Q: What does DFT-r2SCAN give for RbNa2VO4 [I-42m]?
A: The phonon frequency with the largest IR intensity is 797 cm-1, the IIR of the most intense line is 1879 km/mol per formula unit, the ΣI_IR/V (all modes) is 28.41 km/mol per Å³ and the maximum phonon frequency ω_max at the Gamma point (no NAC) is 831 cm-1.

Q: What does DFT-r2SCAN give for CdZn25OS25 [R3]?
A: The phonon frequency with the largest IR intensity is 269 cm-1, the IIR of the most intense line is 7496 km/mol per formula unit, the ΣI_IR/V (all modes) is 14.75 km/mol per Å³, the relative contribution of the strongest band to the total infrared intensity is 50 % and the maximum phonon frequency ω_max at the Gamma point (no NAC) is 424 cm-1.